At the MACE-MPA-0+D3(BJ) (machine-learned potential) level, InGaAl2O6 (C2/c) shows an incompressibility of 112 GPa.
At the hybrid DFT (HSE06) level, Al substituting for Pt in Pt6Pd2B (Fm-3m) (1 in 24) (remark: doubtful: it includes the strain energy of another functional's geometry) shows a ΔE_sub of -2.96 eV.